At the DFT (r2SCAN) level, neutral interstitial He (He(i)) in Mn3Zn2Ga2 (C2/m, No. 12) (28-site supercell, all Δμ = 0 relative to the elemental phases) (remark: doubtful: it includes the strain energy of another functional's geometry) shows a defect formation energy of 4.07 eV.